monoclinic hafnium oxide in P2₁/c, Pb substituting for Hf (PbHf), spin state with total moment 1 μB for defect charge +1 and 0 μB for defect charge 0
functional: DD-r2SCAN + one-dimensional multiphonon theory with HSE06 coupling
remark: the host also self-traps holes; from an extrapolated curve; near or past the s-wave limit, so it only shows fast capture; such values missed their lab check badly, and real capture can be far faster
σp (direct multiphonon, 300 K, q = 0): 2.4e-14 cm²